Computed values

| Crystal | Symmetry | Method | V/N [Å^3/atom] |
|---|---|---|---|
| GdCCl | #12 | r2SCAN+rVV10 | 20 |